DFT-r2SCAN gives Y3Sc3RuTe2 (space group P-62m) a net spin moment of 0.09 μ_B/atom. DFT-r2SCAN gives RbSrVO4 (space group Cmcm) a net spin moment of 0.00 μ_B/atom. r²SCAN+rVV10 gives Na2WSe4 (space group Pnma) a net spin moment of 0.00 μ_B/atom. DFT-r2SCAN gives ordered Cs0.5Rb0.5Br3 (space group I422) a net spin moment of 0.00 μ_B/atom. DFT-r2SCAN predicts that Li3C (space group R-3m) has a net spin moment of 0.00 μ_B/atom. r²SCAN+rVV10 gives BaThTe4 (space group P-1) a net spin moment of 0.00 μ_B/atom. r²SCAN+U gives LiLaO2 (space group R-3m) a net spin moment of 0.00 μ_B/atom. DFT-r2SCAN gives VMoB2 (space group Amm2) a net spin moment of 0.00 μ_B/atom. DFT-r2SCAN gives BaLaCu2Sb2 (space group P-3m1) a net spin moment of 0.00 μ_B/atom. DFT-PBEsol predicts that Cs2SrSiO4 (space group P21/m) has a net spin moment of 0.00 μ_B/atom. DFT-PBEsol gives Zr2ZnC (space group P63/mmc) a net spin moment of 0.00 μ_B/atom. r²SCAN+rVV10 predicts that CaInSe (space group P4/nmm) has a net spin moment of 0.00 μ_B/atom. DFT-r2SCAN predicts that YVB4 (space group Cmmm) has a net spin moment of 0.00 μ_B/atom. r²SCAN+rVV10 predicts that Pt4SbTe3 (space group Pm) has a net spin moment of 0.00 μ_B/atom. DFT-r2SCAN gives NaLi2CaF5 (space group Pmm2) a net spin moment of 0.00 μ_B/atom. DFT-r2SCAN gives Na5NpO6 (space group C2/m) a net spin moment of 0.00 μ_B/atom. r²SCAN+rVV10 gives BaY2Te4 (space group Pnma) a net spin moment of 0.00 μ_B/atom. DFT-PBEsol predicts that Pd2PtH2 (space group C2221) has a net spin moment of 0.00 μ_B/atom. DFT-r2SCAN predicts that NaTaO3 (space group R-3) has a net spin moment of 0.00 μ_B/atom. r²SCAN+rVV10 predicts that Ag2F (space group I4/mmm) has a net spin moment of 0.00 μ_B/atom. DFT-r2SCAN gives AgNbSiO5 (space group Cc) a net spin moment of 0.00 μ_B/atom. r²SCAN+rVV10 predicts that NaGaGeSe4 (space group I-4) has a net spin moment of 0.00 μ_B/atom. DFT-HSE06 predicts that Li3FeF6 (space group R-3) has a net spin moment of 0.00 μ_B/atom. DFT-r2SCAN gives Sr3Mg3CuHg2 (space group P-62m) a net spin moment of 0.00 μ_B/atom.